crystal; case; functional; remark; stable charge with the Fermi level at the VBM of GaN [e]; stable charge with the Fermi level at the CBM of GaN [e]
Se substituted for the threefold-coordinated N of a dangling bond backed by three Ga, near the Al2SiO5/GaN(0001) interface; 1.2 Å into the GaN from interface 2, the N face, (000-1), of GaN against Al2SiO5; TASK; "one site in one model; shallow levels aren't counted; includes a wider rearrangement of the stack; the carrier is trapped on other atoms nearby"; 1; 0.00